DFT results

La₃Ru₈B₆ (lanthanum ruthenium boride) (space group Fmmm), r²SCAN geometry, a < b < c setting
functional: DFT-r2SCAN
average Fermi velocity: 2.88 ×10⁵ m/s

gas-phase ion-pair formation e⁻ + FeCpH(CO)2 → FeH(CO)2⁺ + Cp⁻ + e⁻
functional: B2GP-PLYP-D3(BJ)//ωB97X-D3(BJ)
remark: not checked against measurements; a ground state's spin is unsure; spin-contaminated; a structure keeps a stray imaginary mode
thermodynamic threshold (T = 0 K): 10.78 eV

reaction RuCp2(g) + CH3CH2OH(g) → Ru(s) + 2 CpH(g) + CH3CHO(g)
functional: optB88-vdW//rev-vdW-DF2
remark: this method missed its lab check, putting depositions too far uphill
electronic reaction energy ΔE_r: 0.81 eV
Gibbs free energy of reaction at 200 °C and 1 bar partial pressure of each gas: -0.28 eV
Gibbs free energy of reaction at 300 °C and 1 bar partial pressure of each gas: -0.48 eV
Gibbs free energy of reaction at 400 °C and 1 bar partial pressure of each gas: -0.67 eV

isolated neutral Ti–Kr diatomic system, lowest-energy electronic solution found
functional: scalar-relativistic r2SCAN
relative energy E_rel of the second-lowest vs. the lowest electronic configuration found at 0.3 Å: 0.15 eV
relative energy E_rel of the second-lowest vs. the lowest electronic configuration found at 0.35 Å: 0.29 eV
relative energy E_rel of the second-lowest vs. the lowest electronic configuration found at 0.7 Å: 0.50 eV
relative energy E_rel of the second-lowest vs. the lowest electronic configuration found at 0.8 Å: 0.32 eV
relative energy E_rel of the second-lowest vs. the lowest electronic configuration found at 0.9 Å: 0.15 eV
relative energy E_rel of the second-lowest vs. the lowest electronic configuration found at 1 Å: 0.29 eV

aluminum nitride, O–vacancy defect pair (O_N–V_N), charge +1, spin 1/2, about Cs symmetry, nucleus: Al with 3 N at 1.87 to 1.90 Å, 3.1 Å from the atom with the most spin, mean of 2 alike
functional: DFT-HSE06
remark: the isotropic part lacks core polarization
principal ²⁷Al hyperfine coupling of smallest magnitude: 134 MHz
intermediate-magnitude principal component of A(²⁷Al): 135 MHz
²⁷Al principal hyperfine constant A_ii (largest in magnitude): 172 MHz

reduced-density amorphous InGaZnO₄ (ρ = 5.53 g cm⁻³), O atom (bonded to 1 In and 2 Ga; 3.18 Å from the defect) at an O vacancy (charge 0; the missing O was bonded to 2 In and 1 Ga; nearest metals In at 1.5 Å, Ga at 1.7 Å, In at 2.5 Å, Zn at 3.2 Å and In at 3.5 Å)
functional: HSE06 on r2SCAN geometries
remark: such values missed their lab check; a learned potential made the glass
nuclear quadrupole coupling constant C_Q of ¹⁷O: 5.41 MHz

*MoCl₅ → *MoCl₄ + *Cl on Mo(110) predosed with chlorine to 5.3 atoms nm⁻², surface cell area 1.12 nm²
functional: harmonic transition-state theory on rev-vdW-DF2
remark: this method missed its lab check on clean surfaces' barriers; the layer rearranges into a higher form than its reference, and a lower one may exist; it may split as it lands; the barrier may be too low, as DFT didn't follow the whole path
200 °C forward rate constant, log10(k/s⁻¹): 9.6
300 °C forward rate constant, log10(k/s⁻¹): 10.1
400 °C forward rate constant, log10(k/s⁻¹): 10.4
log10 of the reverse rate coefficient in s⁻¹ per surface site at 300 °C, for unit coverages of the reacting species: 1.1

pre-reactive complex for gas-phase ligand exchange between AlH(CH₃)₂ and Zn(C₂H₅)₂ to form AlH(C₂H₅)(CH₃) and Zn(C₂H₅)(CH₃), singlet state
functional: ωB97X-D3(BJ)
ΔS(298 K, 1 bar) relative to separated reactants: -183.9 J/(mol K)
bond length d_Al–Zn of the additional bond between the two reacting species: 2.52 Å
Al–Zn Mayer BO (additional inter-reactant bond): 0.20
bond length d_H–Zn of the additional bond between the two reacting species: 1.67 Å
H–Zn Mayer BO (additional inter-reactant bond): 0.64
net charge of the first reactant fragment from Hirshfeld population analysis: -0.13 e

1H-MoS₂ monolayer, free-standing, with two side-by-side S vacancies in the upper S plane and one Y atom, transition state for permeation through the layer
functional: r2SCAN+rVV10
remark: the top is a crossing of two electronic states
distortion energy of the sheet: 6.57 eV

a shorted capacitor of wurtzite AlN (0001) between W(110) electrodes, 6 cation planes thick, bcc W strained to fit the film, abrupt single-domain model
functional: PBEsol on r2SCAN+rVV10 geometries
remark: the same calculation in HSE06 missed its lab check; the film is so thin that its interfaces distort its middle
E_C − E_F at the interface that the polarisation points away from: 1.65 eV
φ_Bn at the interface where P points from the film into the electrode: 2.49 eV
depth of the valence-band maximum below the electrode Fermi level (P away from the interface): 2.60 eV
E_F − E_V at the interface that the polarisation points towards: 1.76 eV

IrO₃ adsorbed on the Ir (111) facet
functional: rev-vdW-DF2
remark: this method missed its lab check on binding energies
ΔG_ads (harmonic approximation, 200 °C, 10 Pa): -1.75 eV
ΔG_ads (harmonic approximation, 300 °C, 10 Pa): -1.47 eV
ΔG_ads (harmonic approximation, 400 °C, 10 Pa): -1.19 eV

AlCl₄(ads) → AlCl₃(ads) + Cl(ads) on RhAl(110) with mixed Al/Rh termination
functional: r2SCAN+rVV10//rev-vdW-DF2
remark: the same calculation in rev-vdW-DF2 missed its lab check
activation energy (E_a) relative to the adsorbed reactant state: 0.55 eV

atomic Cl adsorbed on Si(100)-(2×1), with one NH2 and one H on each dimer, and every NH2 on the same side of the row, coverage 0.85 per nm²
functional: r2SCAN+rVV10
remark: a self-trapped state could be lower; the gap nearly closes, so it's sensitive to the cell and method; a bond of the surface opens
deformation energy of the substrate: 1.63 eV
interaction energy of the deformed adsorbate and surface: -3.91 eV
non-local dispersion part of the adsorption energy: -0.16 eV
ΔZPE of adsorption: 0.03 eV
harmonic wavenumber of the highest-frequency adsorbate mode: 462 cm^-1

isolated neutral Mg–Ru diatomic system, energies in the center-of-mass system, classical scattering by the repulsive branch of the lowest state identified
functional: scalar-relativistic Hartree-Fock
remark: not checked against measurements
momentum transfer cross-section σ_mt at a collision energy of 100 eV: 3.60 Å²
momentum transfer cross-section σ_mt at a collision energy of 300 eV: 2.11 Å²
momentum transfer cross-section σ_mt at a collision energy of 1000 eV: 1.03 Å²
momentum transfer cross-section σ_mt at a collision energy of 3000 eV: 0.488 Å²

the asymmetric 25.9° tilt grain boundary about [111], (-9 16 -7)/(-1 1 0) in fcc Rh
functional: DFT-r2SCAN
largest interstitial void radius (void center to nearest nucleus): 2.19 Å

bare W(110), H2 adsorbed on a full inhibitor layer of acetylacetone (enol) (bound by Hacac → C5H7O2* + ½ H2; 2.7 per nm²), 1.48 nm² cell
functional: optB88-vdW//r2SCAN+rVV10
remark: r2SCAN+rVV10 missed its lab check on layers' densities and losses
adsorption energy for molecular (undissociated) adsorption, negative if favorable: -0.07 eV

reaction NiOI(g) + e⁻ → NiO⁺(g) + I(g) + 2e⁻
functional: r2SCAN-D4//ωB97X-D3(BJ)
remark: not checked against measurements
thermodynamic threshold (T = 0 K): 11.84 eV

gas-phase dissociative electron attachment e⁻ + AlCl2(NHtBu) → AlCl2 + NHtBu⁻
functional: PBE0-D3(BJ)//ωB97X-D3(BJ)
remark: not checked against measurements
thermodynamic threshold (T = 0 K): 3.48 eV

NbNiSi (niobium nickel silicide) (space group Pnma), r2SCAN-relaxed structure, b < a < c
functional: DFT-r2SCAN
resistivity–mean free path product for transport along a, constant-λ approximation: 13.5 ×10⁻¹⁶ Ω m²
resistivity–mean free path product for transport along b, constant-λ approximation: 24.8 ×10⁻¹⁶ Ω m²
ρ₀λ product along c (constant mean free path approximation): 18.8 ×10⁻¹⁶ Ω m²
ratio λ/⟨σ⟩ of mean free path to direction-averaged conductivity (constant λ): 17.9 ×10⁻¹⁶ Ω m²

MgO (space group Fm-3m), B on Mg's site, in its lowest form at each charge
functional: DD-r2SCAN
remark: not checked against measurements
relaxation volume ΔV_rel of the -1 charge state, Fermi energy at the valence band edge: 10.7 Å³
relaxation volume in charge state -1 with the Fermi level at the conduction band minimum: 0.3 Å³
(dE_f/dε_∥)_min over orientations, (001) biaxial strain, tension positive, q = -1, E_F = E_VBM: -278 meV/%
maximum dE_f/dε over defect orientations for biaxial tensile strain in the (001) plane, q = -1, E_F at the VBM: -114 meV/%
strain sensitivity of the defect formation energy under [110] uniaxial tensile stress, signed minimum over orientations (q = -1, Fermi level at VBM): -130 meV/%
max ∂E_form/∂ε for [110] uniaxial stress, tension positive, maximum taken over orientations, charge state q = -1, ε_F = VBM: -54 meV/%

second intermediate in the aqueous cleavage of the Si-O bond of SiF3-OSi(CH3)3 (a cluster model of a silylated oxide or low-k film) by water, 3 further explicit waters, in pure water, associative path; at this point: adduct
functional: ωB97M-V/SMD//B3LYP-D4
Si(central)–O(leaving) Wiberg index: 0.69
intrinsic atomic orbital (IAO) charge on the Si center: 2.00 e
IAO-derived partial atomic charge on the O being displaced: -1.00 e

bare Ru(0001) versus methylated amorphous SiO₂ (a model of SiOCH), with 2.8 Si-CH₃ and 1.4 OH per nm², initial uptake of bis(ethylcyclopentadienyl)ruthenium after the inhibitor hexafluoroacetylacetone (enol) (100 Pa; a full layer wherever it stays), precursor pressure of 10 Pa
functional: transition-state theory on r2SCAN+rVV10 (no better than guessing on published processes)
remark: this method missed its lab check on sticking probabilities; first steps on ideal surfaces, not a film's selectivity; one patch of a glass that a learned potential made; the limits are for a further step that takes 1 s or no time; the slab may have a lower form; this approach missed its lab check on selectivity; uptake on Ru(0001) is rough; uptake on SiOCH may be too high
lower bound on log10 of the ratio of uptake rates, Ru(0001) to SiOCH, at 150 °C: 13.4
log10(uptake rate on Ru(0001) / uptake rate on SiOCH) at 150 °C, upper limit: 17.4

H-terminated Si(100)-(2×1) (one H per dimer atom) vs. a-SiO₂ (4.1 OH/nm²), initial uptake of dicarbonyl(methylcyclopentadienyl)(nitrosyl)molybdenum with no inhibitor, precursor pressure of 10 Pa
functional: transition-state theory on optB88-vdW//r2SCAN+rVV10 (no better than guessing on published processes)
remark: r2SCAN+rVV10 missed its lab check on sticking probabilities; first steps on ideal surfaces, not a film's selectivity; one patch of a glass that a learned potential made; the slab has a lower form; this approach missed its lab check on selectivity
base-10 logarithm of the ratio of uptake rates on H-passivated Si versus SiO₂ at 250 °C: -3.5
base-10 logarithm of the ratio of uptake rates on H-passivated Si versus SiO₂ at 350 °C: -2.9

substitutional Ni on Cu sites at the (101)[010] symmetric tilt grain boundary of θ-phase CuAl₂, solute coverage of one atom per 0.92 nm²
functional: RPBE
remark: not checked against measurements; a lower structure of the clean boundary exists
minimum segregation energy over all sites, relative to a substitutional site in bulk CuAl₂ (negative if bound): -0.10 eV

gaseous PdCp(allyl), name: (allyl)(cyclopentadienyl)palladium
functional: r2SCAN-D4//ωB97X-D3(BJ)
remark: not checked against measurements
IP_vert: 6.97 eV
adiabatic ionization energy: 6.75 eV
adiabatic electron affinity including structural rearrangement of the anion: 0.50 eV
vertical detachment energy of the rearranged anion: 1.19 eV

hydrogen-passivated (2×1) reconstruction of the silicon (001) surface, outside the reaction site, reaction SiCl2(g) → SiCl2* (addition to dangling bonds; the Si atom bridges the two sites) at the two atoms of one dimer (bare Ge and bare Ge), 2.36 nm² surface cell
functional: HSE06-D3(BJ)//r2SCAN+rVV10
remark: not checked against measurements; one of the step's bonds has already formed
adsorption energy prior to reaction, negative for binding: -1.51 eV

rock salt GaN with Mg on 25% of the cation sites and Ta on 12.5% of the cation sites, stress-free, one quasi-random Ga30Mg12Ta6N48 cell
functional: DFT-r2SCAN
remark: the same calculation in r2SCAN+rVV10 missed its lab check
total energy difference with respect to the wurtzite phase: 426.5 meV per formula unit

hafnium monosilicide (space group Pnma), at stoichiometry
functional: r2SCAN + transition-state theory with r2SCAN vibrations
remark: this method missed its lab check on diffusion in compounds; a lower path may exist
E_a of the net-transport (non-tracer) diffusivity of Si along a at 300 °C: 5.88 eV
log10 of the mass-transport (non-tracer) diffusion coefficient of Si along the a axis in cm²/s at 100 °C: -78.7
log10 of the mass-transport (non-tracer) diffusion coefficient of Si along the a axis in cm²/s at 300 °C: -51.0
log10 of the mass-transport (non-tracer) diffusion coefficient of Si along the a axis in cm²/s at 400 °C: -43.3
pre-exponential term D_0 of Si diffusion along [100] (net transport, not tracer): 5 cm²/s
V_a of D_Si parallel to the a-axis (net-transport diffusivity, not tracer): 1.20 atomic volumes

OH-terminated a-WO₃ (4.1 OH/nm²) as a model for tungsten native oxide, reaction MoO2(acac)2 → MoO2(acac)* + acac* (MoO2(acac)2 = bis(acetylacetonato)dioxomolybdenum), 1.46 nm² supercell
functional: ωB97M-V//r2SCAN+rVV10
remark: not checked against measurements; one patch of a glass that a learned potential made
reaction energy with the products still adsorbed, referenced to the separated reactants: -1.87 eV

Cl_S in a penta-PdS₂ single layer without substrate
functional: r2SCAN+rVV10 + SOC
remark: such values missed their lab check
E(1+/0) - E_VBM: -0.61 eV
E_CBM - E(1+/0): 2.02 eV
CTL (+1/0) w.r.t. vacuum: -6.36 eV
E(0/1-) - E_VBM: 1.28 eV
E_CBM - E(0/1-): 0.13 eV
CTL (0/-1) w.r.t. vacuum: -4.46 eV

zirconium trialuminide (space group I4/mmm), W substituting for Zr (W_Zr), ZrAl3 prototype, tI16
functional: RPBE
remark: not checked against measurements
formation energy relative to the most stable W site in the extreme Al-rich limit, where a native defect has zero formation energy: 0.00 eV
formation energy relative to the most stable W site in the extreme Zr-rich limit, where a native defect has zero formation energy: 1.10 eV
E_f − E_f,min for W sites at mid-range chemical potentials: 0.00 eV

aqueous half-reaction [Cu(C2H6O7P2)(H2O)3] + e⁻ ⇌ [Cu(C2H6O7P2)(H2O)]⁻ + 2 H2O, ligand, in any protonation state: 1-hydroxyethane-1,1-diphosphonate
functional: PBE0-D3(BJ)/SMD//B3LYP-D4 with no outer waters and a literature proton hydration energy
remark: the same calculation in ωB97M-V/SMD missed its lab check; the method's mean absolute error on like measurements is 0.38 V
standard half-cell reduction potential versus SHE: 0.13 V